First-principles data

Al(C2H5)3Cl on θ-CuAl2(101), Al/Cu termination | r²SCAN+rVV10//rev-vdW-DF2 (remark: the same calculation in rev-vdW-DF2 missed its lab check) | formation energy (against Al(s), CH4(g), HCl(g) and H2(g)) 2.32 eV
CHOH/Ir(100) adsorption system | optB88-vdW//rev-vdW-DF2 (remark: the same calculation in rev-vdW-DF2 missed its lab check) | formation energy (against CH4(g), H2O(g) and H2(g)) 0.67 eV
incoming Si atom adsorbed on Rh(211) with 4.5 Si per nm² already on the surface, surface cell area 1.78 nm² | r²SCAN+rVV10//rev-vdW-DF2 (remark: the same calculation in rev-vdW-DF2 missed its lab check on clean surfaces; the slab's lower magnetic state isn't used) | formation energy (against SiH4(g) and H2(g)) -1.87 eV
MoCpN(CO) adsorbed on Mo(110) precovered with 10.7 O per nm², surface cell area 1.12 nm² | rev-vdW-DF2 (remark: this method missed its lab check on clean surfaces; the layer rearranges into a higher form than its reference, and a lower one may exist; the layer has a lower arrangement that the search missed) | formation energy (against Mo(s), CH4(g), H2O(g), NH3(g) and H2(g)) 4.77 eV | change in adsorption energy from the clean surface (positive if weaker) 1.35 eV
HCOO adsorbate on the Ru(0001) slab with a pre-existing adlayer of 1.3 Cp rings/nm², surface cell area 1.59 nm² | RPBE//rev-vdW-DF2 (remark: the same calculation in rev-vdW-DF2 missed its lab check on clean surfaces) | formation energy (against H2O(g), CH4(g) and H2(g)) 1.52 eV
CCCC(CF2)O adsorbed on η2-CuAl(001) terminated by Al and Cu (axes b < c < a) | rev-vdW-DF2 (remark: this method missed its lab check) | formation energy (against CH4(g), H2O(g), HF(g) and H2(g)) 8.71 eV
interstitial H defect in the near-interface region of a SiO2/4H-SiC(11-20) stack, depth 1.8 Å in amorphous SiO2 measured from interface 1, bonds to 1 O in the +1 charge state and to 1 O in the -1 state, Fermi energy at the VBM of 4H-SiC, referenced to molecular H2 | r2SCAN (remark: one site in one model; its rebonding leaves an atom further out short of a bond; the defect moves or rebonds away from this site; its depth differs with its charge; not checked against measurements) | formation energy (charge +1) -2.32 eV
Al(CH3CH(CH2)CH3)(MeCp) adsorbed on Al-terminated D023-ZrAl3(110) | r²SCAN+rVV10//rev-vdW-DF2 (remark: the same calculation in rev-vdW-DF2 missed its lab check; some starts fell apart, so it may be short-lived) | formation energy (against Al(s), CH4(g) and H2(g)) 8.62 eV